| crystal | space group | system | theory | remark | result |
|---|---|---|---|---|---|
| In-doped wurtzite AlN with In on 33.3% of cation sites | - | (0001) film at 0% biaxial strain, one quasi-random Al32In16N48 cell, single domain | DFT-LDA | not checked against measurements | piezoelectric tensor element e33 1.35 C/m²; piezoelectric tensor element e31 -0.63 C/m²; piezoelectric tensor element e15 -0.42 C/m²; effective thin-film piezoelectric coefficient e31,f -1.07 C/m² |
| Ni₄B₃ | Pnma | - | r²SCAN+rVV10//rev-vdW-DF2 | not checked against measurements | harmonic formation free energy at 200 °C -0.309 eV atom⁻¹; harmonic formation free energy at 300 °C -0.311 eV atom⁻¹; harmonic formation free energy at 400 °C -0.314 eV atom⁻¹ |
| gas-phase dissociation SnMe3(O2CH)⁻ (rearranged) → SnMe2(O2CH) + CH3⁻ | - | - | ωB97M-V//ωB97X-D3(BJ) | not checked against measurements | dissociation energy at 0 K 2.99 eV |
| amorphous SiO₂ surface with an OH density of 4.1 nm⁻² | - | etch step (*O)2SiF2 + HF(g) → (*O)SiF3 + *OH (HF breaking the Si-O back bond), at a site where one Si atom starts bonded to F at 1.58, F at 1.58, O at 1.59, O at 1.61 Å, 1.45 nm² cell | transition-state theory on rev-vdW-DF2//r²SCAN+rVV10 | r2SCAN+rVV10 missed its lab check on barriers; one patch of a glass that a learned potential made; one site of one small amorphous model; the surface is metastable, as it has a lower form | log10 of the reaction rate per free site (s⁻¹) from the gas at 1 Torr and 25 °C -5.0; log10 of the reaction rate per free site (s⁻¹) from the gas at 1 Torr and 250 °C -1.8; log10 of the reaction rate per free site (s⁻¹) from the gas at 1 Torr and 600 °C -0.1; log10(k/s⁻¹) from the adsorbed state at 25 °C 1.5; log10(k/s⁻¹) from the adsorbed state at 250 °C 6.2 |
| MeOH adsorbed on hydroxylated α-Al2O3(0001), with 15.3 bridging OH per nm² | - | coverage 0.73 per nm², intact | HSE06-D3//r²SCAN+rVV10 | not checked against measurements | adsorption energy E_ads (negative = exothermic) -0.71 eV |
| silicon (Si) | - | Zn–vacancy defect pair (Zn_Si–V_Si), net spin 0 μB at charge 0 and 1 μB at charge -1 | HSE06 hybrid DFT | it has rearranged away from the named sites; such values missed their lab check | E(q = 0, Req of q = -1) − E(q = 0, Req of q = 0) 0.04 eV; Huang–Rhys S of the final charge state 0 after a vertical transition at the geometry of charge state -1 1.9; effective vibrational energy ħΩ of the charge 0 state along the 0/-1 configuration coordinate 22 meV; E(q = -1, Req of q = 0) − E(q = -1, Req of q = -1) 0.04 eV; Huang–Rhys S of the final charge state -1 after a vertical transition at the geometry of charge state 0 1.8; effective vibrational energy ħΩ of the charge -1 state along the 0/-1 configuration coordinate 21 meV |
| the 180° domain wall on (11-20) in wurtzite Al0.833Gd0.167N | - | the armchair inversion boundary, one random arrangement of 240 sites | HSE06 on r²SCAN+rVV10 geometries | not checked against measurements | domain wall energy density 239 mJ/m² |
| reaction Co(iPr-dad)2(g) + 2/3 Si3H8(g) → CoSi2(s) + 8/3 CH3CCH(g) + 2 CH3CN(g) + C2H4(g) + 2 HCN(g) + 22/3 H2(g) | - | iPr-dad: 1,4-diisopropyl-1,4-diazabutadiene | optB88-vdW//rev-vdW-DF2 | this method missed its lab check, putting depositions too far uphill | reaction energy (electronic) 10.60 eV; reaction Gibbs energy at 200 °C with all gaseous species at partial pressures of 1 bar -0.44 eV; reaction Gibbs energy at 300 °C with all gaseous species at partial pressures of 1 bar -2.37 eV; reaction Gibbs energy at 400 °C with all gaseous species at partial pressures of 1 bar -4.31 eV |
| germanium (Ge) | - | interstitial Ta atom | HSE06 hybrid DFT | an unsure finite-size correction; a lower state may be missing; a charge may not be stable; this method missed its lab check on levels | free-to-bound emission linewidth at 300 K (electron capture in charge state +2) 0.15 eV |
| borosilicate glass with four B for every 15 Si, containing one interstitial Zn atom | - | Fermi level at mid-gap | r²SCAN+rVV10 on r²SCAN geometries | not checked against measurements; the glass is a bond-switching model; no lower charge was tried | q of the most stable charge state 0.00 e |
| amorphous In-Zn-O with In:Zn = 1:1 | - | O atom (bonded to 1 In and 3 Zn; 3.32 Å from the defect) at interstitial H (charge -1; as H on metal; nearest metals In at 1.8 Å, Zn at 2.3 Å, Zn at 2.7 Å, Zn at 2.9 Å and Zn at 3.0 Å) | LAK on r²SCAN geometries | such values missed their lab check; a learned potential made the glass; usually not the lowest form at this charge; includes a lasting rearrangement of the glass | ¹⁷O C_Q 2.44 MHz |
| AlN(0001), with NH2 on three in four of the top Al atoms and NH3 on the rest | - | reaction N-H* + MoOCl4 → N-MoOCl3* + HCl, 1.00 nm² cell, gas at 10 Pa | transition-state theory on optB88-vdW//r²SCAN+rVV10 | r2SCAN+rVV10 missed its lab check on sticking probabilities; other bonds change too; the polar slab has an unscreened field | log10 of the reaction probability at 250 °C -3.8 |
| SiF-Si + HF₂⁻ reaction in water (Si–Si cleavage, (111)-like corner of the H-capped Si10 cage) | - | 3 further explicit waters, etchant at 1 mol/L, associative path | PBE0-D3(BJ)/SMD//B3LYP-D4 | this method missed its lab check | Gibbs free energy barrier at 25 °C (largest rise from the reactants or any preceding minimum) 89.5 kJ mol⁻¹; log10 k (Eyring, per bond, k in s⁻¹, 25 °C, 1 M etchant) -2.9 |
| bare, unpassivated (110) RuAl | - | surface Ru atom (bonded to H, 6 Al and 4 Ru; level with the adsorbate-free surface's top heavy atom) beside reacted SiH2 (split into SiH (on Ru) and H (on Ru)), coverage 1.00 per nm² | PBEsol ΔSCF on r²SCAN+rVV10 geometries | its lab check passed, but had no case like this; its calibration, in a metal, may not carry over; other products may be lower | Ru 3d5/2 core-level binding energy relative to EF (calibrated against one experimental peak) 278.61 eV |
| an O vacancy with added 2 H near the interface of amorphous Al2O3 on amorphous InGaZnO4 | - | 1.2 Å into the amorphous Al2O3 from interface 1 | TASK | one site in one model; a metastable level in HSE06; the passivant doesn't stay bonded at the defect; includes a wider rearrangement of the stack; its depth differs with its charge; the same calculation in HSE06 missed its lab check | +3/+2 CTL referenced to the VBM of amorphous InGaZnO₄ 1.01 eV |
| D022 NbGa₃ | - | r2SCAN structure | HSE06 hybrid DFT | - | ballistic conductance per unit area across the (001) plane 0.111 ×10¹⁵ S/m²; ballistic conductance per unit area across the (100) plane 0.112 ×10¹⁵ S/m²; ballistic conductance per unit area across the (110) plane 0.111 ×10¹⁵ S/m²; ballistic conductance per unit area across the (101) plane 0.117 ×10¹⁵ S/m²; ballistic conductance per unit area across the (111) plane 0.114 ×10¹⁵ S/m² |
| AlHCl* dissociation to AlCl* + H* at the (110) surface of tungsten | - | - | optB88-vdW//rev-vdW-DF2 | this method puts whole depositions too far uphill | reaction energy with each species adsorbed separately -0.13 eV |
| clean NiSi(010) (Pnma setting, b the shortest axis) | - | Si atom (bonded to 2 H and 2 N, and to 2 Ni of the surface) of intact adsorbed SiH2(NMe2)2, coverage 0.89 per nm² | r²SCAN on r²SCAN+rVV10 geometries | the thin slab distorts; the surface is metastable, as it has a lower form | Si Bader charge (ground state) 2.41 e; Bader charge of Si with the core hole (hole charge included) 1.51 e; screening electrons gained by the adsorbate with the core hole (Bader count, which overstates charge transfer) 0.98 |
| atomic H adsorbate on the Al₃Sc (111) facet terminated by both Al and Sc | - | 1.1 H atoms/nm², most stable site | rev-vdW-DF2 | - | wavenumber ν̃ of the lowest of three localised hydrogen vibrations in a static lattice 722 cm^-1; second lowest of the three H normal-mode frequencies in a rigid host 858 cm^-1; wavenumber ν̃ of the highest of three localised hydrogen vibrations in a static lattice 1078 cm^-1 |
| Cl_O in the Mo(110)/a-Al₂O₃/Mo(110) stack | - | 1.8 Å from the electrode's outer plane at interface 1, at a site bonded to 1 Al + 3 Mo, 8.9×10¹³ per cm² | HSE06 hybrid DFT | one site in one model; includes another atom's leaving its site; includes a wider rearrangement of the stack; only its sign was checked against measurements | Δφbn (positive if EWF rises) -0.65 eV |
| the reaction cyclo[C(CH)CCCHCH]* → CHCCHCHCC* on Si-terminated IrSi(011) (axes b < a < c) | - | - | rev-vdW-DF2 | the barrier may be too low, as DFT didn't follow the whole path | r‡(C–C), breaking bond 2.33 angstrom; modulus of the imaginary harmonic frequency of the transition structure on a rigid slab 295 cm^-1; net adsorbate charge at the transition state from Bader analysis -1.40 e; ZPE correction to Ea,fwd -0.10 eV |
| single Ti adatom on suspended graphene with one C vacancy, biaxially stretched by 2% | - | where it lands, in a periodic sheet of 71 atoms | r²SCAN+rVV10 | - | adatom-side work function 3.76 eV |
| pristine (100) face of TiN | - | ordered monolayer of the thiol C11H24S (R-SH → RS* + ½ H2, R = undecyl), 3.2 molecules per nm², 2 per cell | optB88-vdW on rev-vdW-DF2 geometries | not checked against measurements; noisy by about 0.05 eV | work function of the surface without the monolayer 3.19 eV |
| clean (0001) surface of hexagonal La₂O₃ | - | Cl atom (in ClMoO2; bonded to Mo) of the adsorbed product of the step MoO2Cl2 → MoO2Cl* + Cl*, coverage 0.83 per nm² | HSE06 ΔSCF on r²SCAN+rVV10 geometries | its lab check passed, but had no case like this; the product may have lower forms; a little less sure, as it converged slowly | chlorine 2p3/2 ionisation energy referred to the adsorbate-free surface's vacuum level after calibration against a single measured line 202.74 eV |